Simulation summary

compound  space group  case  theory  remark  result
CrCdO6I  P312, #149  neutral V_O, 27-site supercell  PBEsol  not the ground state; doubtful: the cell isn't fully relaxed  density of states N(E) averaged over approximately EF ± 0.4 eV 0.250 states/eV per atom; near-EF spin polarization 98.04 %; net spin magnetisation per cell 5 Bohr magnetons; largest local magnetic moment (spin contribution) 1.917 Bohr magnetons
Rh5CuAl6  Immm, #71  -  r²SCAN+rVV10+SOC  -  density of states N(E) averaged over approximately EF ± 0.4 eV 0.325 states/eV per atom
Cs2TiBr5I  I4mm, #107  (100) facet, d_slab = 15.3 Å  PBEsol  -  ionisation energy 5.99 eV
VTe2 (vanadium(IV) telluride)  P-6m2, #187  -  r²SCAN+D3(BJ)  -  density of states N(E) averaged over approximately EF ± 0.4 eV 0.402 states/eV per atom; near-EF spin polarization 60.06 %; largest local magnetic moment (spin contribution) 1.367 Bohr magnetons
Na2GeS3  P21/c  As substituting for S (5-fold site), 1 in 12  PBEsol  -  substitutional energy 2.54 eV
HfNiSi2  P4/nmm, #129  Ag_Ni, on 1 of 8 sublattice sites  r²SCAN+rVV10  -  density of states N(E) averaged over approximately EF ± 0.4 eV 0.558 states/eV per atom
YNiGe2  Cmcm, #63  (100) facet, d_slab = 10.1 Å  PBEsol  -  density of states N(E) averaged over approximately EF ± 0.2 eV 0.574 states/eV per atom
Mn2B  Fddd  (010) surface, 5.3 Å film  LDA  doubtful  density of states N(E) averaged over approximately EF ± 0.2 eV 1.089 states/eV per atom; near-EF spin polarization 4.97 %; largest local magnetic moment (spin contribution) 3.346 Bohr magnetons
CdHgZnSe3  P1, #1  neutral Cd_Hg (site 1 of 2), 24-site supercell, all Δμ = 0 relative to the elemental phases  PBEsol  -  formation energy E_f -0.76 eV
Na3LuCl6  R-3  (11-20) surface, 14.0 Å film  PBEsol  -  surface energy per unit area 0.29 J m-2
YVSe4  I41/a  -  r2SCAN  doubtful: the cell is unstable against strain in DFT  elastic modulus C44 15.29 GPa; polycrystalline Poisson's ratio ν (Hill average) 0.393; longitudinal wave velocity of the polycrystalline aggregate 4.023 km/s; polycrystalline transverse sound velocity 1.690 km/s; θD from elastic constants 194.1 K
Co2Cu2Al  I4/mmm, #139  (101) facet, d_slab = 8.2 Å  HISS  doubtful: it includes the strain energy of another functional's geometry  surface energy per unit area 1.32 J m-2
Cd2ZnSeTe2  P3m1  Br substituting for Se (next to 3 Cd and 1 Zn), 1 in 6  SCAN0  doubtful: a missing or small moment may come from starting with too little spin, or none  net spin magnetisation per cell 0.000 Bohr magnetons; largest local magnetic moment (spin contribution) 0.000 Bohr magnetons
Mg4Au2Ag3  P-3m1, #164  neutral V_Au, 36-site supercell, all Δμ = 0 relative to the elemental phases  r2SCAN  -  formation energy E_f 1.64 eV
Ga5Al2As6Sb  Cm, #8  neutral Ga_Al (next to 4 As), 42-site supercell, all Δμ = 0 relative to the elemental phases  PBEsol  doubtful: it relaxed to a cell whose proportions differ from the given one's by over 8%  formation energy E_f 0.24 eV
Ca2Pt3CuAs4  P-4m2, #115  neutral V_As (site 1 of 3), 30-site supercell, all Δμ = 0 relative to the elemental phases  PBEsol  doubtful  formation energy E_f 1.01 eV
VRh6Al  P4/mmm, #123  neutral Al_V, 32-site supercell, all Δμ = 0 relative to the elemental phases  r²SCAN+SOC  -  formation energy E_f -0.11 eV
KSnFBr2  P2_1/m, #11  -  HSE06+D3  -  atomic volume 28.2 Å³ per atom
Ba2SnBi2  Cmc2_1, #36  (100) facet, d_slab = 7.0 Å  PBEsol  doubtful  ionisation energy 2.97 eV
scheelite-type ScVO4  I41/a  Te substituting for V, 1 in 4  PBEsol  -  net spin magnetisation per cell 1 Bohr magnetons; largest local magnetic moment (spin contribution) 0.289 Bohr magnetons
1T-titanium(IV) selenide  P-3m1, #164  -  r²SCAN+rVV10  -  density of states N(E) averaged over approximately EF ± 0.4 eV 0.289 states/eV per atom
TiNb4Ge3  I4/mcm, #140  -  PET-OMAD-S (machine-learned potential)  -  polycrystalline shear modulus in the Voigt-Reuss-Hill approximation 88.42 GPa; VRH Young's modulus 225.0 GPa; elastic modulus C11 308.1 GPa; elastic modulus C12 115.7 GPa; elastic modulus C13 92.49 GPa; elastic modulus C33 269.8 GPa
Rb2Mg3GeP4  C222, #21  -  DD-RSH-CAM  -  calculated widest band gap in the vicinity of the Fermi level 1.937 eV; calculated E_gap (HOMO-LUMO) 1.937 eV
Ba4SrAu  P2_1/m, #11  -  HSE06  doubtful: it includes the strain energy of another functional's geometry  formation energy -0.20 eV per atom